DFT results

r2SCAN meta-GGA gives a substitutional Cl impurity at the O site next to a substitutional Ga impurity at the Zr site in monoclinic ZrO2 (net charge 0, at the O lattice position having 3 Zr atoms 2.05 to 2.16 Å away) (remark: such values missed their lab check) an initial-state O 1s core-level binding-energy shift relative to the perfect crystal (single atom 2.1 Å from the defect center, lower value of the 2 inequivalent sites at that distance) of -0.19 eV, an O 1s BE shift vs. defect-free bulk in the initial-state approximation (single atom 2.1 Å from the defect centre, higher-valued of 2 environments at this distance) of -0.04 eV, an O 1s binding energy shift relative to defect-free bulk in the initial-state approximation (single atom 2.3 Å from the defect centre) of -0.23 eV, an O 1s binding energy shift relative to defect-free bulk in the initial-state approximation (single atom 2.5 Å from the defect centre) of -0.02 eV, an O 1s binding energy shift relative to defect-free bulk in the initial-state approximation (single atom 2.7 Å from the defect centre) of -0.56 eV and an O 1s binding energy shift relative to defect-free bulk in the initial-state approximation (single atom 3.0 Å from the defect centre) of 0.23 eV. r2SCAN meta-GGA gives In on Hf's site next to Zr on Hf's site in monoclinic HfO2 (P21/c) (charge -1) (remark: such values missed their lab check) an O 1s binding energy shift relative to defect-free bulk in the initial-state approximation (single atom 0.7 Å from the defect centre) of -0.37 eV, an initial-state O 1s core-level binding-energy shift relative to the perfect crystal (single atom 2.4 Å from the defect center, lower value of the 2 inequivalent sites at that distance) of -0.45 eV, an O 1s BE shift vs. defect-free bulk in the initial-state approximation (single atom 2.4 Å from the defect centre, higher-valued of 2 environments at this distance) of -0.17 eV, an O 1s binding energy shift relative to defect-free bulk in the initial-state approximation (single atom 2.5 Å from the defect centre) of -0.38 eV, an initial-state contribution to the O 1s XPS binding-energy shift from the pristine crystal, averaged over 2 atoms 2.9 Å from the defect centre of -0.16 eV and an initial-state O 1s core-level binding-energy shift relative to the perfect crystal (single atom 3.0 Å from the defect center, lower value of the 2 inequivalent sites at that distance) of -0.49 eV.